First-principles data

Task: estimate the PBE result for Ru3Co3MoW (P-6m2) (at p = 10 GPa).
Answer: a-axis lattice constant 5.286 angstrom, unit cell dimension c 4.174 angstrom, crystallographic density Dx 12.49 g cm⁻³, ⟨dNN⟩ 2.572 angstrom, shortest Mo–neighbor distance in the first coordination shell 2.575 angstrom and d_max from Mo to its first coordination shell 2.644 angstrom